DFT results

DFT-PBEsol gives random substitution of iridium by argon in Ir (#225) (2.9 per 100 lattice sites) a smallest nearest-neighbour separation between argon atoms of 2.52 Å, a d_min(Ar–Ir) of 2.69 Å and a smallest nearest-neighbour separation between iridium atoms of 2.57 Å.